Calculated properties

Task: estimate the vdW-DF2 result for NH3 adsorbed on bare Cu(111) (coverage 1.14 per nm², intact) (remark: the same calculation in r2SCAN+rVV10 missed its lab check).
Answer: energy of adsorption, negative when adsorption is favorable -0.49 eV

Task: estimate the HSE06 hybrid DFT result for interstitial H near the interface of amorphous Al2O3 on β-Ga2O3(-201) (0.0 Å into the β-Ga2O3 from interface 2, bonded to 1 O at charge +1, bonded to 1 Ga at charge -1) (remark: one site in one model; the H stays a proton, with its electrons on the stack's own atoms; this method missed its lab check).
Answer: isotropic Ga-69 hyperfine coupling constant of the atom with the largest spin density, charge state 0 5132.7 MHz

Q: What does transition-state theory on r2SCAN+rVV10 give for the reaction Si2H6(g) → SiH3* + SiH3* (dissociative adsorption) at two neighbouring rebonded atoms at a step's foot (bare Si and bare Si) on otherwise H-passivated Si(001)-2×1 surface with rebonded SB steps (4.73 nm² cell) (remark: this method missed its lab check on barriers)?
A: The log10 k_ads→TS (k in s⁻¹) at 800 °C is 10.6 and the log10 k_ads→TS (k in s⁻¹) at 1000 °C is 10.8.

Q: What does LAK on r2SCAN geometries give for an O atom (bonded to 2 Ga and 1 Zn; 3.27 Å from the defect) at an O vacancy (charge +2; the missing O was bonded to 1 Ga and 2 Zn; nearest metals Ga at 1.8 Å, Zn at 2.1 Å, Zn at 2.2 Å, Ga at 3.2 Å and Zn at 3.5 Å) in amorphous oxide of Ga and Zn in the atomic ratio 1:1 (remark: such values missed their lab check; a learned potential made the glass; the sign means little, as η is near 1)?
A: The ¹⁷O quadrupole coupling constant (C_Q) is -4.64 MHz.

Task: estimate the r2SCAN+rVV10//rev-vdW-DF2 result for the loss of one H atom from adsorbed Ru(CH₂CHCHCH₂)(CO)₃ to the Ru(0001) surface, leaving Ru(CH₂CHCHCH)(CO)₃* and H* (remark: this method puts whole depositions too far uphill).
Answer: reaction energy at infinite separation of the adsorbed species -0.36 eV

Task: estimate the harmonic transition-state theory on RPBE//rev-vdW-DF2 result for CH₃OH* dissociation to CH₃O* + H* on Cl/Rh(111) with 6.0 Cl atoms/nm² (1.01 nm² cell).
Answer: log10(k_1/s⁻¹), forward step, T = 200 °C 2.5, log10(k_1/s⁻¹), forward step, T = 300 °C 4.4, log10(k_1/s⁻¹), forward step, T = 400 °C 5.7, log10 of the backward rate constant in site⁻¹ s⁻¹ at 300 °C and unit coverages 9.7 and log10(s_r) at 300 °C, with s_r the reactive sticking coefficient without blocking by the layer -12.9

Task: estimate the B2GP-PLYP-D3(BJ)//ωB97X-D3(BJ) result for the electron-induced dipolar dissociation of gaseous MoH(CO)₅ into H⁻ and Mo(CO)₅⁺ (remark: not checked against measurements).
Answer: thermodynamic threshold (T = 0 K) 9.27 eV

Q: What does r2SCAN on r2SCAN+rVV10 geometries give for Ca in place of Hf at the 180° domain wall on (010) in polar orthorhombic (Pca21) Hf0.5Zr0.5O2 (with the tetragonal pattern reversed and the polar layers in register, which is locally Pbca, cations ordered in planes that alternate along c, charge -2, defect at (0, 0, 0) of the non-polar parent's cell, one defect per 53 Å² of wall, wall moving with oxygen crossing the cation plane) (remark: not checked against measurements)?
A: The energy barrier for moving the defect-free domain wall over the same wall area is 0.774 eV.

Task: estimate the ωB97X-D3(BJ) result for gaseous PH (name: phosphorus monohydride).
Answer: vibrational zero-point energy 0.149 eV and harmonic vibrational frequency 2409 cm^-1

Task: estimate the DFT-LDA result for zinc blende Al₀.₆₇Sc₀.₃₃N doped with 16.7% La on the cation sites (stress-free, one quasi-random Al24Sc16La8N48 cell) (remark: the same calculation in HSE06 missed its lab check).
Answer: calculated E_g (counting any defect levels) 2.16 eV

Task: estimate the HSE06 on r2SCAN geometries result for cleavage fracture on (11-20) planes in AlN (aluminum nitride) [P6₃mc, hexagonal] (wurtzite structure, cut between atomic planes 1.55 Å apart, with Al and N outermost on both sides) (remark: not checked against measurements).
Answer: relaxed work of separation W_sep in the 1×1 surface cell (both surfaces combined) 4.88 J/m2

Task: estimate the scalar-relativistic Hartree-Fock result for an isolated neutral Cl–Ta atom pair (lowest electronic state found, relative to the separate atoms) (remark: not checked against measurements).
Answer: potential energy of interaction with the atoms 0.3 Å apart 7252.5 eV, potential energy of interaction with the atoms 0.35 Å apart 4843.8 eV, potential energy of interaction with the atoms 0.4 Å apart 3353.7 eV, potential energy of interaction with the atoms 0.45 Å apart 2361.7 eV, potential energy of interaction with the atoms 0.5 Å apart 1690.1 eV and potential energy of interaction with the atoms 0.6 Å apart 924.9 eV

Q: What does B2GP-PLYP-D3(BJ)//ωB97X-D3(BJ) give for the gas-phase electron–SiFBrI₂ collision process yielding the SiBrI₂⁺ fragment ion, a neutral F atom and 2 free electrons (remark: not checked against measurements)?
A: The thermodynamic threshold (T = 0 K) is 13.42 eV.

Task: estimate the DFT (PBEsol) result for the band of the Si-Ge stretch of GeH3 bonded to Si (mixed with the motion of the slab's own bonds; 2 modes per cell) at the reacting site after the step Ge2H6(g) → GeH3* + GeH3* (at the two atoms of one dimer (bare Si and bare Si)) on otherwise H-covered Si0.25Ge0.75(001)-2×1 (2.5 nm² cell) (remark: the product may have lower forms).
Answer: avg. bond length (stretching bonds) 2.374 Å

Q: What does rev-vdW-DF2//r2SCAN+rVV10 give for the reaction Hf(CO)2* + 4 F* → Hf vacancy + HfF4(CO)2(g) at a top Hf atom (originally bonded to 6 F) on amorphous HfF4 (1.39 nm² cell) (remark: not checked against measurements; a state may be metastable; one site of one small amorphous model)?
A: The E_des of the etch product is 2.14 eV.

Task: estimate the CCSD(T)//ωB97X-D3(BJ) result for the gas-phase dissociative electron attachment e⁻ + Ti(NH2) → Ti⁻ + NH2 (remark: not checked against measurements).
Answer: thermodynamic threshold (T = 0 K) 3.35 eV

Q: What does r2SCAN+rVV10 give for Mo(CO)6 adsorbed on a full inhibitor layer of butanoic acid (bound by nPrCOOH + OH* → C4H7O2* + H2O; 3.4 per nm²), less one molecule per cell, on a-SiO₂ (4.1 OH/nm²) (1.45 nm² cell) (remark: one patch of a glass that a learned potential made; the slab has a lower form)?
A: The minimum C(molecule)–O(inhibitor) distance is 2.99 Å, the Mo height of the precursor above the pristine layer's top heavy atom is -0.9 Å and the net charge of the adsorbed molecule by Bader charge analysis is -0.02 e.

Q: What does r2SCAN-D4//ωB97X-D3(BJ) give for the gas-phase dissociation SiCpH3 → SiH3 + Cp (remark: not checked against measurements)?
A: The bond dissociation energy (BDE) at 0 K is 2.71 eV.

Q: What does PBEsol + Landauer transport give for the asymmetric 52.2° Σ75 (3 -4 0)/(2 -11 10) grain boundary of CsCl-type NiAl with interstitial carbon (site ranked 56 of 108 from the most stable by a learned potential, 0.81 solute atoms per nm²) (remark: the same calculation in r2SCAN missed its lab check on pure metals' clean boundaries; may not be converged)?
A: The solute-induced increase in specific grain boundary resistance is 0.133 fΩ m², the AR is 0.822 fΩ m², the average probability that an electron coming from the (3 -4 0) grain is reflected is 45.7 %, the average probability that an electron coming from the (2 -11 10) grain is reflected is 46.1 % and the Landauer conductance per unit area is 0.5589 ×10¹⁵ S/m².

Q: What does ωB97M-V//PBE0-D3(BJ) give for gaseous CI2?
A: The spin multiplicity of the lowest-energy spin state is 1.

Q: What does r2SCAN ΔSCF on r2SCAN+rVV10 geometries give for a Si atom (bonded to 3 H and N; Si-N 1.78 Å) of intact adsorbed trisilylamine on bare amorphous InGaZnO4 (coverage 0.86 per nm²) (remark: its lab check passed, but had no case like this; one small patch, and a learned potential made the glass; at best metastable, as a reacted form is lower)?
A: The Si 2p3/2 binding energy (referenced to the vacuum level of the adsorbate-free surface, calibrated to one measured line) is 106.61 eV.

Q: What does r2SCAN on r2SCAN+rVV10 geometries give for a free-standing (100) film of 8 cation layers cut from α-PbO2-type (Pbcn) SnO2 (indexed on a 4.7 × 5.7 × 5.2 Å cell, bare) (remark: not checked against measurements)?
A: The γ_surf (mean of both faces) is 1.92 J/m2, the E − E_bulk(rutile, P42/mnm) is 499.2 meV per cation, the energy of the parent bulk crystal relative to bulk rutile (P42/mnm) is 50.4 meV per cation and the absolute vacuum-level difference between the two surfaces is 0.00 eV.

Q: What does r2SCAN ΔSCF on r2SCAN+rVV10 geometries give for an N atom (bonded to 2 C, and to Al and Ru of the surface) of intact adsorbed pyridine on bare RuAl(110) (coverage 1.00 per nm²) (remark: not checked against measurements)?
A: The core-level N 1s binding-energy shift (relative to N bonded to 2 C in gaseous pyridine, after adding the adsorbate-free surface's work function) is -1.49 eV, the initial-state part of the N 1s shift (relative to N bonded to 2 C in gaseous pyridine, after adding the adsorbate-free surface's work function) is 2.10 eV and the final-state (screening) part of the N 1s shift (relative to N bonded to 2 C in gaseous pyridine, after adding the adsorbate-free surface's work function) is -3.59 eV.

Task: estimate the HSE06 on r2SCAN geometries result for an In atom (bonded to 6 O at 2.06 to 2.57 Å) in a-InGaZnO (In:Ga:Zn = 3:1:2) (defect-free, quenched sample 7) (remark: such values missed their lab check, which had only other elements; a learned potential made the glass).
Answer: QCC C_Q for In-115 -366 MHz